HSE06 ΔSCF on r²SCAN geometries predicts that amorphous In-Ga-Zn oxide (In:Ga:Zn = 10:1:1) (defect-free, quenched sample 7) (remark: such values missed their lab check; a learned potential made the glass) has a change in the mean binding-energy difference O 1s less In 3d (relative to crystalline In2O3) of -0.03 eV, a change in the mean binding-energy difference O 1s less Ga 2p (relative to crystalline β-Ga2O3) of -0.39 eV and a change in the mean binding-energy difference O 1s less Zn 2p (relative to crystalline ZnO) of -0.65 eV.
LAK ΔSCF on r²SCAN geometries gives amorphous In-Ga-Zn-O (In:Ga:Zn = 1:4:1) (defect-free, melt-quenched sample 6) (remark: such values missed their lab check; a learned potential made the glass) a change in the mean binding-energy difference O 1s less In 3d (relative to crystalline In2O3) of 0.36 eV, a change in the mean binding-energy difference O 1s less Ga 2p (relative to crystalline β-Ga2O3) of -0.07 eV and a change in the mean binding-energy difference O 1s less Zn 2p (relative to crystalline ZnO) of -0.05 eV.